{"formula": "Sb_Zn-doped Zn₂SnO₄ (P₄₁₂₂) at 6.25% site fraction, 1.5×10²¹ Sb/cm³", "case": "uncharged dopants in a regular array, each next to 4 oxygen atoms, r2SCAN lattice as before doping, point symmetry 2 at the dopant, SOC ignored", "xc": "LAK on r2SCAN geometries", "remark": "not checked against measurements", "Sb p level centre in the conduction band, measured from the valence-band maximum [eV]": 5.03, "bottom of the Sb p level in the conduction band (above the valence band edge) [eV]": 4.55, "maximum energy of the Sb p level in the conduction band, relative to the valence band maximum [eV]": 5.69, "occupation of the Sb p level in the conduction band [%]": 0.0, "share on Sb of the Sb p level in the conduction band [%]": 36}